Calculated properties

- Ce1 Li3 Sb2 (P-3m1): DFT-r2SCAN mean phonon frequency 195 cm-1, Debye temperature of the mean phonon frequency 374 K, widest phonon gap 42 cm-1, zero point energy 36.2 meV/atom, isochoric specific heat at 298 K 0.337 J/(g K)